formula	symmetry	system	theory	remark	E$_{ZPL}$ (electron capture, initial charge +1) [eV]	relaxation energy for electron capture in charge state +1 [eV]	mean phonon energy ħω for electron capture at q = +1 [meV]	S (Huang–Rhys, lower bound) for e⁻ capture at q = +1	classical ΔE$_{b}$ for nonradiative electron capture at charge +1 [eV]	luminescence peak if a centre of charge +1 captures an electron radiatively [eV]
tetragonal BeCdGe$_{2}$P$_{4}$	I$\bar{4}$, tetragonal	Cd-site vacancy	r2SCAN with HSE06 band edges	further charges may be stable	1.19	0.23	28	8.0	1.04	0.97